Calculated properties

Formula, Space group, System, Method, Remark, Result
Hf2TaVS4Se4, C2/m, -, optB88-vdW+SOC, doubtful: it includes the strain energy of another functional's geometry, alloy formation enthalpy from the P2/m parent compounds HfTaS2Se2 and HfVS2Se2 -12.31 meV atom⁻¹
RhLaSi3, Fmm2, -, DFT-PBEsol, -, average volume per atom 18 Å^3/atom
Cs2PbCl4Br2, I4/mmm, on the lattice of Cs2GeCl4Br2, DFT-PBEsol, without LO-TO splitting, highest phonon wavenumber at q = 0 (without LO–TO splitting) 247 cm⁻¹
Sn2Cd2P3Sb, C2, -, PET-OMAD-S (machine-learned potential), -, "Voigt–Reuss–Hill shear modulus 25.32 GPa; Young's modulus (Voigt–Reuss–Hill average) 66.01 GPa; frequency of the highest optical mode at Γ in the computed cell 324.9 cm⁻¹; Hill-averaged Poisson ratio 0.303; speed of sound (longitudinal, polycrystalline) 4.154 km/s; shear sound speed (polycrystalline) 2.207 km/s"
TaLaSr2O6, C2/m, -, DFT-HSE06, -, CBM effective mass 0.71 m_e
L10 PtV, -, "+2% equibiaxial strain in (001), other strain components zero", DFT-PBEsol, without LO-TO splitting, highest phonon wavenumber at q = 0 (without LO–TO splitting) 207 cm⁻¹
CdBe3Se2Te2, C2, -, DFT-PBEsol, -, bulk modulus 62 GPa
scheelite LuNbO4, I41/a, -, DFT-PBEsol, -, direction-averaged hole mass m_h (harmonic mean) 1.919 m_e; frequency of the highest optical mode at Γ in the computed cell 782.9 cm⁻¹
AlGaNAs, Pmn2_1, -, PET-OMAD-S (machine-learned potential), -, ΔE_f -0.6 eV/atom
Cs2SrPb2Se2S2, C2/m, -, PET-MAD-S 1.6+D3(BJ) (machine-learned potential), -, ΔE_f -1.3 eV/atom
KSeO2F, P21/m, +0.8% uniaxial strain along [100], DFT-HSE06, -, lattice parameter a 4.572 angstrom; unit-cell edge length b 6.095 angstrom; unit cell dimension c 7.374 angstrom; density 2.882 g/cm^3; average nearest-neighbor distance 1.926 angstrom; distance from selenium to the closest atom in its first coordination shell 1.633 angstrom
Mn2CoZn, P4mm, -1.5% biaxial strain in the (100) plane, PET-OMat-S (machine-learned potential), without LO-TO splitting, highest phonon wavenumber at q = 0 (without LO–TO splitting) 246 cm⁻¹
PdNbGe, P-6m2, -, SCAN, -, density of electronic states g(E) within roughly 0.2 eV on either side of the Fermi level 0.678 states/eV per atom
PtCu2Ag, I-4m2, -, DFT-HSE06, -, calculated energy band gap 0.0 eV
AlPtTa, F-43m, -, DFT (LDA), -, bulk modulus 196 GPa
Zn2Sn4S3Se3, P3m1, -, GAM, -, average volume per atom 34 Å^3/atom